Calculated properties

Calculations on Sc2CoAl8 (space group P4/mmm, tetragonal) with r²SCAN yield a root-mean-square Fermi velocity of 6.02 10⁵ m/s, a plasma frequency along a of 4.88 eV, a plasma frequency along b of 4.88 eV and a plasma frequency along c of 2.82 eV.

With r²SCAN, we obtain for Tc2Si (space group I4/mmm, tetragonal) a density of 9.41 g/cm³, an energy above competing phases of -47 meV/atom, a cohesive energy of 6.16 eV/atom and a states at Fermi level of 0.46 per eV per atom.

With r²SCAN, we obtain for Ca3Bi4 (space group Cmcm, orthorhombic) a bulk modulus of 38 GPa.

Calculations on Ca2ZrTiGe2O10 (space group P-1, triclinic) with HSE yield a theoretical least direct gap of 5.13 eV, a theoretical band gap with spin-orbit coupling of 4.99 eV, a density of 4.30 g/cm³ and an energy above competing phases of 3 meV/atom.

Calculations on the (13-3) surface of Ga5P3Te3 (space group Cm) with r²SCAN yield a surface energy of 0.54 J/m2.

Calculations on Cu2CdSiSe4 (space group I-42m, tetragonal) (temperature: 300) with r²SCAN+rVV10 yield a lattice thermal conductivity along c at 300 K by the Boltzmann equation in r2SCAN of 2.92 W/(m K).

Calculations on tin sesquioxide (space group P2_1/c, monoclinic) with HSEsol yield a volume of 14.7 Å³/atom.

Calculations on ScGa(BO3)2 (space group R-3, rhombohedral) with Boltzmann equation in r²SCAN yield a share of the lattice thermal conductivity that is tunnelling between modes at 300 K by the Boltzmann equation in r2SCAN of 2.40 %, a ratio of the best direction's lattice thermal conductivity to the worst's at 300 K by the Boltzmann equation in r2SCAN of 1.19, a lattice thermal conductivity in its worst direction at 300 K by the Boltzmann equation in r2SCAN of 12.77 W/(m K), a mean width of the phonons, as a share of their frequency, at 300 K by the Boltzmann equation in r2SCAN of 1.14 % and a mean lattice thermal conductivity in r2SCAN at 300 K of 14.4 W/(m K).

Calculations on ordered In0.875Al0.125Sb (space group F-43m, cubic) with r²SCAN+rVV10 yield a density of 5.52 g/cm³, an energy above competing phases of 5 meV/atom and a cohesive energy of 2.99 eV/atom.

Calculations on Y2Cu2Cd (space group Cmmm, orthorhombic) with r²SCAN yield a theoretical band gap of 0.00 eV.

Calculations on CdAl4As4Se (space group R3m, rhombohedral) with HSE yield a theoretical least direct gap of 2.34 eV, a theoretical band gap with spin-orbit coupling of 2.13 eV, a density of 4.16 g/cm³ and an energy above competing phases of 13 meV/atom.

Calculations on BaPt (space group P6_3/mmc, hexagonal) with r²SCAN yield a bulk modulus of 55 GPa.

Calculations on LiCu2Se2 (space group P-3m1, trigonal) with r²SCAN yield a magnetic moment of 0.00 μB/atom.

Calculations on BiMn2O6 (space group P-31m, trigonal) (temperature: 300) with Boltzmann equation in the hybrid HSE06 (remark: without scattering by spins) yield a mean lattice thermal conductivity at 300 K by the Boltzmann equation in HSE06 of 7.64 W/(m K), a lattice thermal conductivity in its worst direction at 300 K by the Boltzmann equation in HSE06 of 5.72 W/(m K) and a ratio of the best direction's lattice thermal conductivity to the worst's at 300 K by the Boltzmann equation in HSE06 of 1.50.

With r²SCAN, we obtain for the Lu3P2Se (10-12) surface (space group P-3m1, trigonal) a surface energy of 0.84 J/m2.

With PBEsol with the coupling to phonons, we obtain for Ir3S8 (space group R-3) a Sommerfeld coefficient γ of 11.86 mJ/(mol K²).

With r²SCAN, we obtain for ordered Hg0.2Cd0.8S (space group R3m, rhombohedral) a magnetic moment of 0.00 μB/atom.

With r²SCAN, we obtain for the cubic perovskite barium titanate (211) surface (remark: may be polar) a surface energy of 2.18 J/m2.

With r²SCAN, we obtain for the Dy6IrSe5 (010) surface (space group C2/m, monoclinic) a surface energy of 0.83 J/m2.

With r²SCAN, we obtain for the Ca2Pd2Sn (110) surface (space group C2/c, monoclinic) a surface energy of 0.92 J/m2.

With r²SCAN, we obtain for Mn6Co5Ge (space group Pmmm) a formation energy of -0.19 eV/atom.

Calculations on Cu2InAlSe4 (space group I-4, tetragonal) with HSE yield a theoretical least direct gap of 1.51 eV.

Calculations on Zr4CuP (space group P4/mcc, tetragonal) with G₀W₀@r²SCAN yield a lifetime of electrons at 2 eV by G0W0 of 5.0 fs, an inelastic mean free path of electrons at 2 eV by G0W0 of 1.6 nm, an inelastic mean free path of electrons at 5 eV by G0W0 of 0.3 nm, a lifetime of holes at 2 eV by G0W0 of 2.3 fs and an inelastic mean free path of holes at 2 eV by G0W0 of 0.6 nm.

Calculations on CaAlGeH (space group P6_3mc, hexagonal) with r²SCAN yield a density of 3.13 g/cm³, an energy above competing phases of -13 meV/atom and a cohesive energy of 3.54 eV/atom.